Computed values

1. rhombohedral dibismuth triselenide (R-3m), copper interstitial (Cu_i): r²SCAN+rVV10 copper Bader net charge at a total defect charge of +1 0.41 e